monoclinic zirconium dioxide in P2_1/c, #14, La-for-Zr substitution, charge 0, spin 1/2, about C1 symmetry, nucleus: Zr with 7 O at 2.03 to 2.47 Å, 2.05 Å from the atom with the most spin
functional: PBEsol on HSE06 geometries
remark: a lower, rearranged state exists
quadrupolar coupling constant of ⁹¹Zr: 27.8 MHz
net spin within the atom's Voronoi cell: -0.010 electrons